DFT results

According to HSE06 hybrid DFT, the (001) surface of Ti8Ir2Ga [C2/m] (11.9 Å film) has a calculated Eg of 0.00 eV.
According to GGA-PBEsol, a neutral platinum vacancy in Li₂PtF₆ [P4₂/mnm, no. 136] (supercell size: 36 atoms) has a calculated energy gap between occupied and unoccupied states of 0.000 eV.